Calculated properties

rev-vdW-DF2 run on CH₃C(O)CHCHCHCH* + O* -> CH₃C(O)CHCHCHC* + OH* on Ru (0001) (remark: not checked against measurements) finished: reaction energy with each species adsorbed separately = 0.38 eV
optB88-vdW//rev-vdW-DF2 run on elementary step MoO₃* + * → MoO₂* + O* on Mo(111) (remark: this method puts whole depositions too far uphill) finished: reaction energy with each species adsorbed separately = 0.38 eV